Simulation summary

[DFT (PBEsol)] BaSrCaB2O6 in Cm, monoclinic: ΔHf = -2.93 eV atom⁻¹
[MACE-MPA-0 (machine-learned potential)] Nb5WC3 in P3m1, trigonal: mean atomic volume = 13.8 Å3/atom
[MACE-MPA-0 (machine-learned potential)] In3YSb2S6 in Cm: ΔHf = -0.63 eV atom⁻¹
[HSE12+SOC] LuTaS4 in C2/c, monoclinic, uniaxially strained by +1% along [001] (remark: without LO-TO splitting): highest optical phonon frequency at Γ = 448 cm⁻¹
[BEEF-vdW] Sc3ZnAlIn in I4/mmm, tetragonal: N(E) within ~0.4 eV of EF = 0.669 states/eV per atom, frequency of the highest optical mode at Γ in the computed cell = 277.8 cm⁻¹
[DFT (PBEsol)] Hg7Se6Te in R3m, rhombohedral, at 1 gigapascals (remark: without LO-TO splitting): highest optical phonon frequency at Γ = 181 cm⁻¹
[optB88-vdW] NaAcPb2Se2S2 in Imm2, orthorhombic: electron effective mass m* = 0.17 mₑ
[DFT (PBEsol)] Au2O3 in Fdd2, orthorhombic (remark: doubtful: two programs disagree under PBEsol): theoretical minimum direct band gap = 1.185 eV
[r2SCANh] Sc2CS in R3m, -1% biaxial strain in the (0001) plane: theoretical minimum direct band gap = 1.372 eV
[PET-OMAD-S (machine-learned potential)] Rb2ScGaBr6 in R-3, rhombohedral: mean atomic volume = 33.3 Å3/atom
[MACE-MPA-0 (machine-learned potential)] In2Al3N4Sb in Cm (remark: doubtful: it relaxed to a cell whose proportions differ from the given one's by over 8%; without LO-TO splitting): highest optical phonon frequency at Γ = 714 cm⁻¹
[r2SCAN meta-GGA] L12 NbCo3 in Pm-3m, cubic: ρ_calc = 9.586 g/cm3, average nearest-neighbour interatomic distance = 2.547 Å, a-axis length = 3.602 Å, average distance from the Co site to its 12 nearest neighbors = 2.547 Å